Computed values

compound; space group; system; theory; remark; result; measured
rhombohedral ZnPbSeTe; R3m; -; PET-OMAD-S (machine-learned potential); -; "second-order elastic constant C44 24.92 GPa; Poisson's ratio (Voigt–Reuss–Hill average) 0.333; v_L (polycrystal) 3.198 km/s; aggregate shear-wave velocity V_S 1.600 km/s; elastic Debye temperature θ_D 182.3 K"; -
rhombohedral AlGa2InO6; R3; -; SevenNet-0 (machine-learned potential); -; "second-order elastic constant C44 60.38 GPa; Poisson's ratio (Voigt–Reuss–Hill average) 0.324; v_L (polycrystal) 6.842 km/s; aggregate shear-wave velocity V_S 3.492 km/s; elastic Debye temperature θ_D 532.0 K"; -
InSbNAs; P3m1; -; PBE; -; "second-order elastic constant C44 22.29 GPa; Poisson's ratio (Voigt–Reuss–Hill average) 0.363; v_L (polycrystal) 3.941 km/s; aggregate shear-wave velocity V_S 1.826 km/s; elastic Debye temperature θ_D 212.8 K"; -
trigonal SnZr2Ba3O9; P-3m1; -; SevenNet-l3i5 (machine-learned potential); -; "second-order elastic constant C44 92.24 GPa; Poisson's ratio (Voigt–Reuss–Hill average) 0.252; v_L (polycrystal) 6.508 km/s; aggregate shear-wave velocity V_S 3.746 km/s; elastic Debye temperature θ_D 500.7 K"; -
α-Ti; -; -; PET-OMat-S (machine-learned potential); -; "second-order elastic constant C44 48.58 GPa; Poisson's ratio (Voigt–Reuss–Hill average) 0.265; v_L (polycrystal) 6.407 km/s; aggregate shear-wave velocity V_S 3.625 km/s; elastic Debye temperature θ_D 463.9 K"; C44 = 47 GPa (hexagonal, single crystal, 298 K), Poisson's ratio = 0.33 (hcp), longitudinal speed of sound = 5.99 km/s (298 K), transverse speed of sound = 3.12 km/s (commercially pure), Debye temperature = 426 K (α, hcp)
rhombohedral ZnMgSi2O6; R3; -; PET-OMAD-S (machine-learned potential); -; second-order elastic constant C44 66.81 GPa; -
tetragonal InRbS2; I4/mcm; -; MACE-MPA-0 (machine-learned potential); -; "second-order elastic constant C44 8.49 GPa; Poisson's ratio (Voigt–Reuss–Hill average) 0.274; v_L (polycrystal) 3.142 km/s; aggregate shear-wave velocity V_S 1.754 km/s; elastic Debye temperature θ_D 189.5 K"; -
hexagonal WHfN2; P-6m2; -; MACE-MPA-0 (machine-learned potential); -; "second-order elastic constant C44 81.56 GPa; Poisson's ratio (Voigt–Reuss–Hill average) 0.287; v_L (polycrystal) 4.600 km/s; aggregate shear-wave velocity V_S 2.512 km/s; elastic Debye temperature θ_D 376.9 K"; -
tetragonal TeMoO6; P4/mmm; -; PET-OMat-S (machine-learned potential); -; "second-order elastic constant C44 90.10 GPa; Poisson's ratio (Voigt–Reuss–Hill average) 0.202; v_L (polycrystal) 8.625 km/s; aggregate shear-wave velocity V_S 5.269 km/s; elastic Debye temperature θ_D 721.0 K"; -
rhombohedral SnCdO3; R32; -; MACE-MPA-0 (machine-learned potential); -; "second-order elastic constant C44 45.91 GPa; Poisson's ratio (Voigt–Reuss–Hill average) 0.346; v_L (polycrystal) 5.389 km/s; aggregate shear-wave velocity V_S 2.612 km/s; elastic Debye temperature θ_D 368.1 K"; SnCdO3 (perovskite structure, Pnma): longitudinal speed of sound = 6.33 km/s (polycrystal), transverse speed of sound = 3.38 km/s (polycrystal)
tetragonal Ga2PSb; P-4m2; -; PBEsol; -; "second-order elastic constant C44 47.54 GPa; Poisson's ratio (Voigt–Reuss–Hill average) 0.249; H_V (empirical estimate) 5.868 GPa; v_L (polycrystal) 4.806 km/s; aggregate shear-wave velocity V_S 2.777 km/s; elastic Debye temperature θ_D 317.9 K"; -
tetragonal TaAs; I41md; -; BLYP; -; second-order elastic constant C44 69.10 GPa; -
YPd3; Pm-3m; on the lattice of YAl3; r2SCAN; -; "second-order elastic constant C44 46.03 GPa; Poisson's ratio (Voigt–Reuss–Hill average) 0.284; v_L (polycrystal) 3.892 km/s; aggregate shear-wave velocity V_S 2.137 km/s; elastic Debye temperature θ_D 265.4 K"; unstrained YPd3 (Pm-3m): Debye temperature = 312 K (polycrystal, calorimetric, low-temperature specific heat)
tetragonal CoFePt; I4mm; -; MACE-MPA-0 (machine-learned potential); doubtful: it relaxed to a cell whose proportions differ from the given one's by over 8%; "second-order elastic constant C44 105.9 GPa; Poisson's ratio (Voigt–Reuss–Hill average) 0.315; v_L (polycrystal) 4.849 km/s; aggregate shear-wave velocity V_S 2.520 km/s; elastic Debye temperature θ_D 355.9 K"; -
trigonal Al2ScInN4; P3m1; -; PET-MAD-S 1.6 (machine-learned potential); -; "second-order elastic constant C44 65.57 GPa; Poisson's ratio (Voigt–Reuss–Hill average) 0.307; v_L (polycrystal) 7.855 km/s; aggregate shear-wave velocity V_S 4.142 km/s; elastic Debye temperature θ_D 592.0 K"; -
GaF3; R-3c; -; PET-OMat-S+D3(BJ) (machine-learned potential); -; "second-order elastic constant C44 60.85 GPa; Poisson's ratio (Voigt–Reuss–Hill average) 0.123; v_L (polycrystal) 4.751 km/s; aggregate shear-wave velocity V_S 3.115 km/s; elastic Debye temperature θ_D 444.7 K"; -